Simulation summary

Compound	Space group	Functional	Result
F6Ga2Zr	P-3m1	r2SCAN+rVV10	calculated electronic band gap 2.12 eV
Ge2In6O9Pt	Fm-3m	r²SCAN	calculated Eg (direct) 2.15 eV
Ga4In	Imma	r²SCAN	formation energy 0.14 eV per atom
K2O9Ti4	C2/m	r²SCAN	theoretical density 3.44 g/cm³; signed distance to the hull of all other phases (positive above) 0 meV per atom; cohesive energy of the solid 6.18 eV per atom